Within r²SCAN+rVV10, NaAc2TaS6 in R-3 is found to have a Bader partial charge averaged over Na sites of 0.84 e, a Bader partial charge averaged over Ac sites of 2.13 e, a Bader partial charge averaged over Ta sites of 2.30 e and a Bader partial charge averaged over S sites of -1.23 e. Within r2SCAN meta-GGA, CrGaMn4 in C2/m, #12 is found to have a Bader partial charge averaged over Cr sites of 0.18 e, a Bader partial charge averaged over Mn sites of 0.10 e and a Bader partial charge averaged over Ga sites of -0.57 e. Within r²SCAN+rVV10, AgLaSe4Sr2 in P2/m, #10 is found to have a Bader partial charge averaged over Ag sites of 0.42 e, a Bader partial charge averaged over Sr sites of 1.49 e, a Bader partial charge averaged over La sites of 1.86 e and a Bader partial charge averaged over Se sites of -1.31 e. Within r²SCAN+U, Ga4LaMn3O12 in Im-3, #204 is found to have a Bader partial charge averaged over La sites of 2.16 e, a Bader partial charge averaged over Mn sites of 1.82 e, a Bader partial charge averaged over Ga sites of 2.01 e and a Bader partial charge averaged over O sites of -1.30 e. K8PaO6 in R-3 was studied in r²SCAN+rVV10, where its Bader partial charge averaged over K sites equals 0.72 e, its Bader partial charge averaged over Pa sites equals 2.84 e and its Bader partial charge averaged over O sites equals -1.39 e. GeTi2Zn5 in Pbam, #55 was studied in r2SCAN meta-GGA, where its Bader partial charge averaged over Ti sites equals 1.25 e, its Bader partial charge averaged over Zn sites equals -0.31 e and its Bader partial charge averaged over Ge sites equals -0.96 e. Al8VZn2 in C2/m, #12 was studied in r2SCAN meta-GGA, where its Bader partial charge averaged over V sites equals 0.31 e, its Bader partial charge averaged over Zn sites equals -0.59 e and its Bader partial charge averaged over Al sites equals 0.11 e. Pd7Sb2Zr in I4/mmm, #139 was studied in r2SCAN meta-GGA, where its Bader partial charge averaged over Zr sites equals 1.82 e, its Bader partial charge averaged over Pd sites equals -0.41 e and its Bader partial charge averaged over Sb sites equals 0.52 e. CuNiPt2Ti2Zn2 in P-4m2, #115 was studied in r2SCAN meta-GGA, where its Bader partial charge averaged over Ti sites equals 1.54 e, its Bader partial charge averaged over Ni sites equals -0.33 e, its Bader partial charge averaged over Pt sites equals -1.55 e, its Bader partial charge averaged over Cu sites equals -0.25 e and its Bader partial charge averaged over Zn sites equals 0.30 e. Within r2SCAN meta-GGA, LiVCoGa in F-43m is found to have a Bader partial charge averaged over Li sites of 0.81 e, a Bader partial charge averaged over V sites of 0.86 e, a Bader partial charge averaged over Co sites of -1.21 e and a Bader partial charge averaged over Ga sites of -0.46 e. F5H4N3O2S in P21/m, #11 was studied in r²SCAN+rVV10, where its Bader partial charge averaged over N sites equals -0.35 e, its Bader partial charge averaged over H sites equals 0.51 e, its Bader partial charge averaged over S sites equals 3.60 e, its Bader partial charge averaged over O sites equals -0.57 e and its Bader partial charge averaged over F sites equals -0.69 e. Within r²SCAN+rVV10, C18H18N4O10S2 in P-1 is found to have a Bader partial charge averaged over C sites of 0.04 e, a Bader partial charge averaged over H sites of 0.25 e, a Bader partial charge averaged over O sites of -1.04 e, a Bader partial charge averaged over N sites of -0.41 e and a Bader partial charge averaged over S sites of 3.42 e.